First-principles data

Q: What does DFT (LDA) give for a 4-layer stack of H-MoTe2 in AbA BcB AbA BcB stacking (sites lettered from the bottom, anions in capitals, in an applied vertical field D/ε0, positive upward, atoms held fixed) (remark: not checked against measurements)?
A: The computed energy gap in an applied field of 2 V/nm is 0.665 eV.

Task: estimate the PBEsol on r2SCAN+rVV10 geometries result for a free-standing (001) film of 6 cation layers cut from polar orthorhombic (Pca21) HfO2 (polar axis c, 1×2 cell, with 3 × (OH⁻ added on the positive face and H⁺ added on the negative face) per 52 Å² cell) (remark: not checked against measurements; includes the effect of the field from its faces' net charge; rough, as the bare film leaves this phase).
Answer: total-energy change per pair of compensating surface charges, relative to the bare film, with H2O consumed (negative if favored) -1.538 eV

Q: What does r2SCAN+rVV10 give for polar orthorhombic (Pca21) Hf0.5Zr0.5O2 with Y on 3.12% of the cation sites, Ga on 3.12% of the cation sites and compensating vacancies on 1.56% of the O sites (stress-free, one quasi-random Hf15Zr15YGaO63 cell, lowest unconstrained path found for polarization reversal in 32 formula units) (remark: not checked against measurements)?
A: The polarisation switching barrier is 33.5 meV per formula unit.

Q: What does DD-PBE0 on HSE06 geometries give for C on O's site in β-Ga2O3 [C2/m] (charge +1, spin 1/2, on the O site with 3 Ga at a mean 1.87 Å, about Cs symmetry, nucleus: Ga with 5 O at 1.91 to 2.10 Å and 1 C at 2.27 Å, 2.27 Å from the atom with the most spin) (remark: this charge is never the stable one)?
A: The Voronoi spin population of the atom is 0.076 electrons.